Calculated properties

SrCaTi$_{2}$O$_{6}$ (space group I$\bar{4}$2m), (1 0 0) face, 10.8-Å-thick slab
functional: r2SCAN
calculated band gap: 2.98 eV

CrCo$_{5}$Ga$_{4}$ (space group P4/mmm), (1 0 1) face, 8.3-Å-thick slab
functional: HSE06
calculated band gap: 0.00 eV

Au$_{6}$Ag$_{5}$Cu (space group Immm), (0 0 1) face, 6.1-Å-thick slab
functional: HSE06
calculated band gap: 0.00 eV

La$_{2}$WMoC$_{3}$ (space group Cm), (0 1 0) face, 5.1-Å-thick slab
functional: HISS
calculated band gap: 0.00 eV

KHBr$_{2}$ (space group I4/mcm), (1 0 0) face, 14.5-Å-thick slab
functional: HSE06
calculated band gap: 5.57 eV

Cd$_{2}$HgSe$_{2}$Te (space group P3m1)
functional: PBEsol
calculated band gap: 0.00 eV

FeB-type hafnium monosilicide (space group Pnma), (0 0 1) face, 5.2-Å-thick slab
functional: rev-vdW-DF2
calculated band gap: 0.00 eV

VAu (space group P21/m), (100) surface, 5.5 Å film
functional: HSE06
calculated band gap: 0.00 eV

Sr$_{2}$Pd$_{2}$Ga, thin (100)-oriented layer, thickness t ≈ 10 Å (ordered-cell indices), Ba substitution at the outermost Sr sites
functional: HSE06
calculated band gap: 0.00 eV

AgCu$_{2}$Al$_{4}$ (space group I4mm), (1 0 0) face, 5.5-Å-thick slab
functional: r2SCAN
calculated band gap: 0.00 eV

TaAlB (space group Cmcm), (1 0 0) face, 6.6-Å-thick slab
functional: HISS
calculated band gap: 0.00 eV

Cs$_{3}$AlGa$_{2}$Bi$_{3}$H$_{3}$ (space group R3)
functional: HSE06
calculated band gap: 0.55 eV